Calculated properties

* SmNi2As2 (I4/mmm): r2SCAN E_form -0.86 eV/atom
* ordered Hf0.5Zr0.5Se0.5S2.5 (Pm): r2SCAN shear elastic modulus 18 GPa, Young modulus 46 GPa
* hexagonal PtPb: Eliashberg theory (on r²SCAN's linear response, with PBEsol's spin-orbit correction) electronic heat capacity coefficient calculated with r2SCAN, after any correction for spin-orbit interaction 4.06 mJ/(mol K²), anisotropic Eliashberg Tc (r2SCAN, with any spin-orbit correction) 3.0 K, electron-phonon coupling constant λ 0.75, superconducting transition temperature from isotropic Eliashberg theory 2.6 K, r2SCAN pairing gap variation over the Fermi surface, with spin-orbit correction if any 64 %, clean-limit London penetration depth (r2SCAN, with any spin-orbit correction) 41 nm
* Ba4P2O (Cmce): r2SCAN mass density 4.66 g/cm^3, energy relative to competing phases -15 meV atom⁻¹, cohesive energy 4.23 eV/atom
* ordered Mg0.5Cd0.5SiP2 (I-4): HSE06 E_form -0.39 eV/atom
* BiMoO4 (Cmcm): r2SCAN mass density 7.54 g/cm^3, energy relative to competing phases 8 meV atom⁻¹, cohesive energy 5.04 eV/atom, D(EF) 0.19 per eV per atom
* Ca2BiO4 (Pbam): r²SCAN, with independent particles extinction coefficient κ of the film at a wavelength of 248 nm 0.61, optical constant n of the film at a wavelength of 248 nm 2.43
* CdIn2SnP4 (I-42m), temperature: 300, bands: hse06, carriers: holes, doping: 19: AMSET without the carriers' screening of phonons (r²SCAN's bands fitted to HSE06's, with spin-orbit coupling) thermoelectric power from AMSET for 10¹⁹ holes/cm³ at room temperature 278 μV/K, (S²σ)_max for hole doping (AMSET, T = 300 K) 19.3 μW/(cm K²), doping-optimised p-type AMSET power factor along the most favourable axis at room temperature 19.5 μW/(cm K²), p-type power factor anisotropy at room temperature (AMSET, best-axis peak over worst-axis value at the same doping) 1.0, maximum p-type thermoelectric figure of merit at room temperature (assumed κL) 0.35
* SrTm2O4 (Pnma): r²SCAN, Reuss's bound at 300 K r2SCAN Reuss-averaged bulk modulus at room temperature 129.0 GPa
* C14 HfFe2 (P63/mmc): r²SCAN+DMFT at 600 K with a fixed double counting, paramagnetic, with an assumed rate for phonons dc resistivity ρ at T = 600 K (DMFT) 114 μΩ-cm
* Hf2ZrN4 (Pnma): r²SCAN+rVV10 cell volume per atom 11.5 A^3/atom
* Ta2Pd3Se8 (Pbam): r2SCAN total magnetic moment per atom 0.00 μB/atom
* ZnCrO4 (Cmcm), (112) surface, no spin: r2SCAN surface energy per unit area 0.45 J/m²
* Zn2TeS (P-4m2): PBEsol, with HSE06's band energies weighted electron mobility μ(m*_DOS/me)^(3/2) 45 cm²/(V s), electron mobility μn parallel to c (tetragonal, trigonal or hexagonal symmetry) 590 cm²/(V s)
* LiCu2O2 (Pnma): r2SCAN calculated smallest valence-to-conduction band separation at the same k-point 1.02 eV
* double perovskite Ca2MnReO6: Meep, on r²SCAN with the gap of HSE06 wire-grid extinction ratio (ER) at λ = 248 nm 21.5 dB, WGP transmission T (λ = 248 nm) 52 %